tungsten(IV) sulfide [#194], (0001) slab, 2H polytype, 25.0 Å slab, relaxed in the 1×1 cell, cut between atomic planes 3.12 Å apart, with S outermost on both sides by r2SCAN+rVV10 (remark: on a k-mesh that may miss the band edges) => calculated slab bandgap with surface states 1.28 eV
initially clean asymmetric-dimer Ge(100)-p(2×2) with HCl added to a coverage of 4.7 × 10¹⁴ cm⁻², recoil ejection of Cl from the surface, kick along the outward normal to the Cl atom, which has 1 Cl-Ge bond to the surface and is outermost, 1.28 nm² cell at 0 K by DFT-r2SCAN (remark: on a coarse k-mesh that may miss the band edges) => calculated pre-recoil slab bandgap 1.55 eV
hydroxylated monoclinic ZrO2(-111), 4.5 bridging OH groups per square nanometre, recoil ejection of Zr from the surface, kick along the outward normal to the Zr atom, which has 6 Zr-O bonds to the surface and lies 2.05 Å below the highest atom, 1.33 nm² cell at 0 K by DFT-r2SCAN (remark: on a coarse k-mesh that may miss the band edges) => calculated pre-recoil slab bandgap 4.43 eV
Si(100)-(2×1), with one H on each dimer atom, then modified (H replaced by I: 6.8 per nm²), recoil ejection of I from the surface, kick along the outward normal to the I atom, which has 1 I-Si bond to the surface and is outermost, 1.18 nm² cell at 0 K by DFT-r2SCAN (remark: on a coarse k-mesh that may miss the band edges) => calculated pre-recoil slab bandgap 1.43 eV
reconstructed a-Al2O3 surface with OH, further modified with 0.9 HCl per nm², recoil ejection of Cl from the surface, kick along the outward normal to the Cl atom, which has 1 Cl-Al bond to the surface and lies 0.34 Å below the highest atom, 1.11 nm² cell at 0 K by DFT-r2SCAN (remark: a learned potential made the glass; on a coarse k-mesh that may miss the band edges) => calculated pre-recoil slab bandgap 4.46 eV